Calculations on gaseous BF(OH)2 (name: fluorodihydroxyborane) with ωB97X-D3(BJ) yield a Hirshfeld charge on the B atom of 0.34 e, a Hirshfeld charge on the F atom of -0.17 e, a least positive Hirshfeld charge on one hydroxo ligand of -0.09 e and a most positive Hirshfeld charge on one hydroxo ligand of -0.08 e.
Calculations on gaseous BCl3(NHMe2)⁺ (doublet, in loosely held pieces, cation of: trichloro(dimethylamine)boron) with ωB97X-D3(BJ) yield a Hirshfeld charge on the B atom of 0.17 e, a least positive Hirshfeld charge on one Cl atom of -0.04 e, a most positive Hirshfeld charge on one Cl atom of 0.02 e, a Hirshfeld spin population on the B atom of 0.00, a lowest Hirshfeld spin population on one Cl atom of 0.00 and a highest Hirshfeld spin population on one Cl atom of 0.01.
Calculations on gaseous BEt2⁺ (singlet, cation of: diethylboron) with ωB97X-D3(BJ) yield a Hirshfeld charge on the B atom of 0.49 e and a Hirshfeld charge on each ethyl ligand of 0.25 e.
Calculations on gaseous BO(OH)⁺ (doublet, cation of: hydroxooxoboron) with ωB97X-D3(BJ) yield a Hirshfeld charge on the B atom of 0.70 e, a Hirshfeld charge on the lone O on the central B of 0.07 e, a Hirshfeld charge on the hydroxo ligand of 0.23 e, a Hirshfeld spin population on the B atom of 0.06, a Hirshfeld spin population on the lone O on the central B of 0.86 and a Hirshfeld spin population on the hydroxo ligand of 0.08.
With ωB97X-D3(BJ), we obtain for gaseous B(OH)3 (name: trihydroxyborane) a Hirshfeld charge on the B atom of 0.31 e and a Hirshfeld charge on each hydroxo ligand of -0.10 e.
With ωB97X-D3(BJ), we obtain for gaseous B(OiPr)2 (name: diisopropoxoboron) a Hirshfeld charge on the B atom of 0.14 e, a Hirshfeld charge on each isopropoxo ligand of -0.07 e, a Hirshfeld spin population on the B atom of 0.73 and a Hirshfeld spin population on each isopropoxo ligand of 0.14.
Calculations on gaseous BMe2Cl (name: chlorodimethylborane) with ωB97X-D3(BJ) yield a Hirshfeld charge on the B atom of 0.19 e, a Hirshfeld charge on each methyl ligand of -0.05 e and a Hirshfeld charge on the Cl atom of -0.09 e.
Calculations on gaseous B(OMe) (name: methoxoboron) with ωB97X-D3(BJ) yield a Hirshfeld charge on the B atom of -0.03 e and a Hirshfeld charge on the methoxo ligand of 0.03 e.
With ωB97X-D3(BJ), we obtain for gaseous BBr2(SH) (name: dibromo(sulfanyl)borane) a Hirshfeld charge on the B atom of 0.07 e, a Hirshfeld charge on each Br atom of -0.04 e and a Hirshfeld charge on the sulfanyl ligand of 0.03 e.
Calculations on gaseous BO⁺ (singlet, cation of: boron monoxide) with ωB97X-D3(BJ) yield a Hirshfeld charge on the B atom of 1.08 e and a Hirshfeld charge on the O atom of -0.09 e.
Calculations on gaseous BBr3(SMe2)⁺ (doublet, in loosely held pieces, cation of: tribromo(dimethyl sulfide)boron) with ωB97X-D3(BJ) (remark: DFT may falsely share the charge between the ion's pieces) yield a Hirshfeld charge on the B atom of 0.11 e, a least positive Hirshfeld charge on one Br atom of 0.03 e, a most positive Hirshfeld charge on one Br atom of 0.08 e, a Hirshfeld spin population on the B atom of 0.01, a lowest Hirshfeld spin population on one Br atom of 0.00 and a highest Hirshfeld spin population on one Br atom of 0.20.
With ωB97X-D3(BJ), we obtain for gaseous BCl2⁻ (singlet, anion of: boron dichloride) a Hirshfeld charge on the B atom of -0.36 e and a Hirshfeld charge on each Cl atom of -0.32 e.
With ωB97X-D3(BJ), we obtain for gaseous B(SH)2⁻ (singlet, anion of: bis(sulfanyl)boron) a Hirshfeld charge on the B atom of -0.41 e and a Hirshfeld charge on each sulfanyl ligand of -0.29 e.
Calculations on gaseous BCl(OH2)⁺ (doublet, cation of: aquachloroboron) with ωB97X-D3(BJ) yield a Hirshfeld charge on the B atom of 0.30 e, a Hirshfeld charge on the Cl atom of 0.12 e, a Hirshfeld charge on the aqua ligand of 0.57 e, a Hirshfeld spin population on the B atom of 0.79, a Hirshfeld spin population on the Cl atom of 0.11 and a Hirshfeld spin population on the aqua ligand of 0.1.
With ωB97X-D3(BJ), we obtain for gaseous B(SiCl3)Cl2⁺ (doublet, cation of: dichloro(trichlorosilyl)borane) a Hirshfeld charge on the B atom of 0.19 e, a Hirshfeld charge on the trichlorosilyl ligand of 0.52 e, a Hirshfeld charge on each lone Cl on the central B of 0.15 e, a Hirshfeld spin population on the B atom of 0.27, a Hirshfeld spin population on the trichlorosilyl ligand of 0.46 and a Hirshfeld spin population on each lone Cl on the central B of 0.13.
With ωB97X-D3(BJ), we obtain for gaseous BMe2(NH2) (name: aminodimethylborane) a Hirshfeld charge on the B atom of 0.17 e, a Hirshfeld charge on each methyl ligand of -0.08 e and a Hirshfeld charge on the amido ligand of 0.00 e.
Calculations on gaseous BMe2(PH3) (name: dimethyl(phosphine)boron) with ωB97X-D3(BJ) yield a Hirshfeld charge on the B atom of -0.01 e, a Hirshfeld charge on each methyl ligand of -0.11 e, a Hirshfeld charge on the phosphine ligand of 0.22 e, a Hirshfeld spin population on the B atom of 0.42, a Hirshfeld spin population on each methyl ligand of 0.08 and a Hirshfeld spin population on the phosphine ligand of 0.42.
With ωB97X-D3(BJ), we obtain for gaseous BF2I (name: difluoroiodoborane) a Hirshfeld charge on the B atom of 0.29 e, a Hirshfeld charge on each F atom of -0.13 e and a Hirshfeld charge on the I atom of -0.02 e.
Calculations on gaseous BCl(OH)2⁺ (doublet, cation of: chlorodihydroxyborane) with ωB97X-D3(BJ) yield a Hirshfeld charge on the B atom of 0.40 e, a Hirshfeld charge on the Cl atom of 0.50 e, a Hirshfeld charge on each hydroxo ligand of 0.05 e, a Hirshfeld spin population on the B atom of 0.02, a Hirshfeld spin population on the Cl atom of 0.94 and a Hirshfeld spin population on each hydroxo ligand of 0.02.
With ωB97X-D3(BJ), we obtain for gaseous BH2(CO)⁺ (singlet, cation of: carbonyldihydridoboron) a Hirshfeld charge on the B atom of 0.41 e, a Hirshfeld charge on each H atom of 0.04 e and a Hirshfeld charge on the carbonyl ligand of 0.51 e.
Calculations on gaseous BCl2(NCO)⁻ (doublet, anion of: dichloro(isocyanato)borane) with ωB97X-D3(BJ) yield a Hirshfeld charge on the B atom of -0.05 e, a Hirshfeld charge on each Cl atom of -0.27 e, a Hirshfeld charge on the isocyanato ligand of -0.41 e, a Hirshfeld spin population on the B atom of 0.62, a Hirshfeld spin population on each Cl atom of 0.10 and a Hirshfeld spin population on the isocyanato ligand of 0.17.